Simulation summary

VNbO4 (Cmm2)
functional: HSE06
net magnetic moment μ: 0.33 μB/atom

Ca$_{2}$BiSbO$_{6}$ (No. 146), substitutional Sn on the Bi site, substitution level 1/4
functional: r²SCAN+rVV10
total magnetic moment per cell: 1 μ_B
largest on-site spin moment: 0.190 μ_B

ordered In$_{0.5}$Ga$_{0.5}$Al$_{4}$N$_{2}$P$_{3}$ (No. 8)
functional: PBEsol
ΔH$_{mix}$ relative to InAl$_{4}$N$_{2}$P$_{3}$ (R3m) and GaAl$_{4}$N$_{2}$P$_{3}$ (R3m): -4.710 meV atom⁻¹

potassium silver nickel bromide K$_{2}$AgNiBr$_{6}$ (No. 148), (10$\bar{1}$0) facet, d$_{slab}$ = 6.3 Å
functional: PBEsol
electron affinity (EA): 5.87 eV

V$_{3}$Cr intermetallic (No. 71), (010) facet, d$_{slab}$ = 6.2 Å
functional: PBEsol
electronic density of states near the Fermi level (within about 0.2 eV): 1.449 states/eV per atom

cubic indium nitride, substitutional P on the In site, substitution level 1/16
functional: rev-vdW-DF2
remark: doubtful: it includes the strain energy of another functional's geometry
substitution energy E$_{sub}$: -0.16 eV

platinum silver fluoride PtAgF$_{4}$ (No. 69), substitutional Ir on the Pt site, substitution level 1/4
functional: HSE06
remark: doubtful: it relaxed to a cell whose proportions differ from the given one's by over 8%
substitution energy E$_{sub}$: -2.10 eV

SrGa$_{3}$Al$_{4}$ intermetallic (No. 123)
functional: r²SCAN-L
electronic density of states near the Fermi level (within about 0.4 eV): 0.262 states/eV per atom

potassium gadolinium telluride KGdTe$_{2}$ (No. 166), (10$\bar{1}$0) facet, d$_{slab}$ = 7.7 Å
functional: r2SCAN
net magnetic moment μ: 1.75 μB/atom

BaIrIn2 (Cmcm), (001) surface, 8.1 Å film
functional: HSE06
electronic density of states near the Fermi level (within about 0.2 eV): 0.545 states/eV per atom

MgNi$_{3}$ intermetallic (No. 115), neutral Ni vacancy (12-fold site), 24 atoms/cell
functional: optB88-vdW
electronic density of states near the Fermi level (within about 0.4 eV): 1.205 states/eV per atom

Mg3Zr2Ga3 (Pmmm), Li substituting for Mg (site 1 of 3), 1 in 12
functional: HSE06
substitution energy E$_{sub}$: -0.04 eV